optB88-vdW predicts that Ag in R-3m has a D(E) averaged from about 0.2 eV below to about 0.2 eV above EF of 0.283 states/eV per atom and an average Fermi velocity of 13.47 10⁵ m/s.